Computed values

Calculations on NbMnBa₂O₆ (I4/mmm) with r2SCAN+U yield a density of 6.39 g/cm³ and an energy above competing phases of 2 meV/atom. With r2SCAN+rVV10, we obtain for Cu₃Cl₄ (I4̄2m) a volume of 20.3 Å³ per atom. With r2SCAN+rVV10, we obtain for TlAu3Te2 (P-3m1) a density of 9.63 g/cm³, an energy above competing phases of 92 meV/atom and a cohesive energy of 3.18 eV/atom. Calculations on CdFeMo2O8 (P2) with r2SCAN+U yield a density of 5.71 g/cm³ and an energy above competing phases of 22 meV/atom. With PBE, we obtain for Mg₃OI₄ (Ima2) a volume of 41.6 Å³ per atom. Calculations on SrRh3B2 (P6/mmm) with r2SCAN yield a magnetic moment of 0.00 μB per atom. Calculations on TlAuS2 (P4/mbm) with HSE06 yield a calculated least direct gap of 1.11 eV. With r2SCAN, we obtain for GdHf3H8 (Pm-3m) a volume of 9.4 Å³ per atom.